First-principles data

1. rearranged hydroxyl-terminated (OH) hexagonal La2O3(0001) slab after HCl adsorption at 3.3 molecules nm⁻², lateral cell area of 1.20 nm²: r²SCAN+rVV10 (remark: a rebuilt layer, which a real surface needn't reach; from a provisional projection) mean ICOHP in the unmodified structure for the back bonds to O that remain intact when surface La binds 2 added Cl and is lifted -3.49 eV, average ICOHP of the intact La–O back bonds after modification for a lifted surface La atom bonded to 2 added Cl -3.24 eV
2. initially bare amorphous InGaZnO4, after adsorbing 7.7 HBr per nm², 1.16 nm² cell: r²SCAN+rVV10 (remark: a rebuilt layer, which a real surface needn't reach; from a provisional projection; one patch of a glass that a learned potential made) mean ICOHP in the unmodified structure for the back bonds to O that remain intact when surface Zn binds 2 added Br and is lifted -2.58 eV, average ICOHP of the intact Zn–O back bonds after modification for a lifted surface Zn atom bonded to 2 added Br -1.23 eV
3. surface obtained from bare rutile SnO2(110) by removing 3.1 O per nm² and incorporating 2 Br for every O lost, lateral cell area of 1.29 nm²: r²SCAN+rVV10 (remark: from a provisional projection; sensitive to the slab's thickness) average Sn-O back-bond ICOHP before surface modification (bonds that stay intact, surface Sn that receives 1 added Br) -4.66 eV, post-modification mean ICOHP of surviving back bonds to O at surface Sn bonded to 1 added Br -4.52 eV